Simulation summary

r2SCAN gives Nd14Ti15O39S12 (space group Pmm2) an E_f of -3.2 eV/atom. r2SCAN predicts that HoCuPH (space group P4/nmm) has an E_f of -0.9 eV/atom. r2SCAN predicts that Zr4C3O (space group Pm-3m) has an E_f of -1.5 eV/atom. r2SCAN gives titanium monosulphide (space group P-6m2) an E_f of -1.7 eV/atom. When TiS (P63/mmc) is measured, the formation enthalpy is -65 kcal/mol, or -1.41 eV/atom (298 K). LDA gives YP2O6F (space group C2) an E_f of -3.0 eV/atom. r²SCAN+rVV10 gives KCuI2 (space group I4/mcm) an E_f of -0.9 eV/atom. r²SCAN+rVV10 gives Cu2HfBr6 (space group R-3) an E_f of -1.0 eV/atom. r²SCAN+rVV10 gives ThRuBi (space group F-43m) an E_f of -0.5 eV/atom. r²SCAN+rVV10 gives Y4N2S3 (space group C2/m) an E_f of -2.3 eV/atom. r²SCAN+rVV10 predicts that stannous chlorofluoride (space group Pnma) has an E_f of -1.8 eV/atom. r2SCAN predicts that KLu(CO3)2 (space group R-3m) has an E_f of -2.3 eV/atom. r2SCAN predicts that NaBaCoH6 (space group F-43m) has an E_f of -0.5 eV/atom. r2SCAN predicts that YGaH2 (space group Cmcm) has an E_f of -0.6 eV/atom. r²SCAN+rVV10 predicts that Zn(NH3)CN2 (space group P212121) has an E_f of -0.3 eV/atom. HSE06 gives zinc-blende manganese monoselenide an E_f of -1.1 eV/atom. When MnSe (α, Fm-3m) is measured, the formation enthalpy is -177.9 kJ/mol, or -0.9219 eV/atom (298.15 K, evaluated from high-temperature and solubility data). r²SCAN+rVV10 predicts that PbInSeBr (space group R3m) has an E_f of -0.7 eV/atom.